Calculated properties

According to r2SCAN meta-GGA, the (10-12) surface of Pb5(PO4)3Cl in P63/m (ending in O (out of Pb2O) over half a plane of Pb2O2, O, half a plane of Pb2P2O2, half a plane of Pb2O2, 2 Pb (out of Pb2O) and O, from the bulk band edges) has an ionization energy of 6.35 eV. According to r2SCAN meta-GGA, the (2 1 0) surface plane of Zr3TaC4 in Pm-3m, #221 (top layer ZrTaC2, then Zr2C2 and, on the other side, top layer Zr2C2, then ZrTaC2) has a mean surface energy of 2.49 J/m² and a mean tensile surface stress averaged over directions of 1.2 N/m. According to r2SCAN meta-GGA, S on O's site next to W on Hf's site in monoclinic HfO2 in P21/c (remark: some electrons of S_O–W_Hf(-3) may be the host's own; a level of S_O–W_Hf may be missing) has a metastable transition level above valence band (-2/-3) of 4.45 eV. At the HSE06 hybrid DFT level, the (0 1 0) surface plane of NbMoO4 in Cmmm, #65 (top layer O, then NbMoO2, from the bulk band edges) shows an ionization energy of 5.24 eV.